At the HSE06 level, LaMnSbO6 (P312) (remark: doubtful) shows a hole effective mass mh* harmonically averaged over directions of 3.036 m₀.